According to r²SCAN with HSE06 band edges, Ag3NO3Se in No. 161 (remark: Its two limits cross in one growth, so at every Fermi level some native defect's formation energy is below zero, and by these energies the crystal would disorder or decompose in that growth) has a p-type doping limit above the VBM of 2.08 eV and an n-type doping limit below the CBM of 1.33 eV. At the r²SCAN with HSE06 band edges level, ordered ZnTe0.5S0.5 in No. 8 shows a p-type doping limit above the VBM of -0.57 eV and an n-type doping limit below the CBM of 0.12 eV. According to r²SCAN+rVV10 with HSE06 band edges, BaMgTe2 in No. 62 (remark: only lower bounds) has a p-type doping limit above the VBM of -0.26 eV and an n-type doping limit below the CBM of 0.01 eV. According to r²SCAN+rVV10 with HSE06 band edges, potassium bismuth sulfide in No. 166 has a p-type doping limit above the VBM of 0.60 eV and an n-type doping limit below the CBM of 0.12 eV.